compound	space group	case	experiment	method	result
Cl3 Co1 K1	R3̄c, No. 167	-	-	r2SCAN+U	density 2.93 g cm⁻³; formation energy with respect to competing phases 27 meV atom⁻¹
Cr1 Cu2 Ni1 O4	P2/m, No. 10	-	-	r2SCAN+U	density 5.80 g cm⁻³; formation energy with respect to competing phases 38 meV atom⁻¹; N(E_F) 0.26 per eV per atom
Ag2 As1 O6 Ru1	P1, No. 1	-	-	r2SCAN	density 6.53 g cm⁻³; formation energy with respect to competing phases 22 meV atom⁻¹; E_coh 4.08 eV per atom
Cs2PoTeO6	Fm-3m	-	-	r2SCAN+rVV10	density 7.60 g cm⁻³; E_coh 3.70 eV per atom
Fe2 Mn1 O4	Pmn2₁, No. 31	-	Fe2 Mn1 O4 (spinel, Fd-3m): density = 4.87 g/cm³ (X-ray density)	r2SCAN+U	density 3.86 g cm⁻³; formation energy with respect to competing phases 144 meV atom⁻¹
RbNbO3	I4/mmm	no spin	-	r2SCAN	density 2.20 g cm⁻³; E_coh 5.76 eV per atom
Ge1 Rh2 Te2	P3̄m1, No. 164	-	-	r2SCAN+rVV10	density 8.37 g cm⁻³; formation energy with respect to competing phases 182 meV atom⁻¹; E_coh 4.48 eV per atom; N(E_F) 0.52 per eV per atom
GdCoF6	R-3	-	-	r2SCAN	density 5.02 g cm⁻³; formation energy with respect to competing phases 69 meV atom⁻¹; E_coh 4.96 eV per atom
Te2BrCl	C2/m	-	-	r2SCAN+D4	density 4.76 g cm⁻³; formation energy with respect to competing phases 24 meV atom⁻¹
C5 Nb3 Ti1 W1	R3m, No. 160	-	-	PBE	density 8.70 g cm⁻³; formation energy with respect to competing phases 65 meV atom⁻¹; E_coh 7.87 eV per atom; N(E_F) 0.37 per eV per atom
Ba1 O3 Sb1	R3̄, No. 148	-	-	r2SCAN	density 6.68 g cm⁻³; E_coh 4.82 eV per atom
Cs2 Fe1 O4	P2₁/m, No. 11	-	-	PBE	density 3.55 g cm⁻³; formation energy with respect to competing phases -190 meV atom⁻¹; E_coh 4.17 eV per atom